According to HSE06, TlAlMo2O8 in P-3m1 (remark: doubtful: it includes the strain energy of another functional's geometry) has a formation energy of -2.14 eV atom⁻¹.

According to LDA, Fe3Co2Ni2 in R3m (remark: doubtful: it includes the strain energy of another functional's geometry) has a formation energy of 0.11 eV atom⁻¹.

According to r²SCAN, Zr3S2Se3Te in Cm (remark: doubtful: it includes the strain energy of another functional's geometry) has a formation energy of -1.57 eV atom⁻¹.

According to PET-OMat-S (machine-learned potential), intermetallic V8Mo3WNi4 in I4/mmm has a formation energy of -0.06 eV atom⁻¹.

According to PBEsol, BaPt3 in R-3m has a formation energy of -0.57 eV atom⁻¹.

At the LDA level, intermetallic CsLiTlBi in R3m (remark: doubtful: it includes the strain energy of another functional's geometry) shows a formation energy of -0.37 eV atom⁻¹.

At the RPA@r2SCAN level, Y4SnSiS2 in I-4m2 shows a formation energy of -1.56 eV atom⁻¹.

At the PET-OMat-S (machine-learned potential) level, ordered PbS0.75Te0.25 in Fmmm shows a formation energy of -0.48 eV atom⁻¹.

At the HSE06 level, Nb4AlSiC2 in P-6m2 (remark: doubtful: it includes the strain energy of another functional's geometry) shows a formation energy of -0.68 eV atom⁻¹.

According to TM, YGe2TaO8 in I-4m2 (remark: doubtful: it includes the strain energy of another functional's geometry) has a formation energy of -2.48 eV atom⁻¹.

At the r²SCAN level, Cs2CaICl3 in Immm shows a formation energy of -2.31 eV atom⁻¹.

According to r²SCAN, avogadrite (potassium tetrafluoroborate) has a formation energy of -3.25 eV atom⁻¹. Measurements on KBF4 (Pnma) find a formation enthalpy of -1887 kJ/mol (single crystal, 298 K, reaction calorimetry).

At the HSE06 level, Hg2Al3GaSe4Te4 in C2 shows a formation energy of -0.62 eV atom⁻¹.

At the r²SCAN level, brannerite-type ZnV2O6 in C2/m shows a formation energy of -2.36 eV atom⁻¹.

According to r²SCAN, the barium strontium tin oxide Ba3Sr3Sn2O2 in R-3m has a formation energy of -1.66 eV atom⁻¹.

According to OFR2, the yttrium hafnium zirconium carbide Y4HfZrC6 in C2/m (remark: doubtful: it includes the strain energy of another functional's geometry) has a formation energy of -0.49 eV atom⁻¹.

At the PET-MAD-S 1.6 (machine-learned potential) level, AgInSeTe in Cc shows a formation energy of -0.45 eV atom⁻¹.

According to SevenNet-0 (machine-learned potential), intermetallic Nb2V3Mo2 in R-3m has a formation energy of -0.06 eV atom⁻¹.

According to BEEF-vdW, the rubidium palladium hydride Rb2PdH4 in P4_2/mnm (remark: doubtful: it includes the strain energy of another functional's geometry) has a formation energy of -0.25 eV atom⁻¹.

According to r²SCAN, the tantalum niobium tungsten silicide TaNbWSi6 in Fmm2 has a formation energy of -0.37 eV atom⁻¹.

According to r2SCAN+rVV10, ZrP2O7 in Pnnm has a formation energy of -2.86 eV atom⁻¹.

At the LDA level, intermetallic ScZrNi4Al2 in P-6m2 (remark: doubtful: it includes the strain energy of another functional's geometry) shows a formation energy of -0.64 eV atom⁻¹.

At the LDA level, intermetallic TaVAl6 in P4/mmm shows a formation energy of -0.31 eV atom⁻¹.

According to MACE-MPA-0 (machine-learned potential), Ge3SiC in Cm has a formation energy of 0.33 eV atom⁻¹.

According to PET-OMat-S (machine-learned potential), the lithium hafnium zirconium nitride LiHfZrN3 in C2/m has a formation energy of -1.56 eV atom⁻¹.

According to PBEsol, BaSr2Pd2 in Cmc21 has a formation energy of -0.45 eV atom⁻¹.

According to rVV10, TiCr2TeS5 in Cm has a formation energy of -0.86 eV atom⁻¹.

At the r²SCAN level, Ba2Ca2Ag4TeS3F4 in I4mm shows a formation energy of -2.18 eV atom⁻¹.

According to r²SCAN, intermetallic SnAg2InBi in P3m1 has a formation energy of 0.07 eV atom⁻¹.

According to mBEEF, MgBeSn2P4 in I-4 has a formation energy of -0.30 eV atom⁻¹.

According to HSE06, the cesium arsenide Cs2As3 in Fmmm has a formation energy of -0.51 eV atom⁻¹.

At the r²SCAN level, Mg2GePbP4 in I-4 shows a formation energy of -0.30 eV atom⁻¹.